Computed values

When [Ga(CH2N5)(CH3N5)(OH)2(H2O)](aq) (trigonal bipyramidal, singlet, ligand bound by 2 ring N, protonated at ring N; ligand, in any protonation state: 5-aminotetrazolate) is calculated with ωB97M-V/SMD//B3LYP-D4 with no outer waters, the lowest Wiberg bond order from Ga to the ligand's ring N is 0.42, the highest Wiberg bond order from Ga to the ligand's ring N is 0.48, the lowest Wiberg bond order from Ga to hydroxide is 0.67, the highest Wiberg bond order from Ga to hydroxide is 0.69 and the Wiberg bond order from Ga to water is 0.26.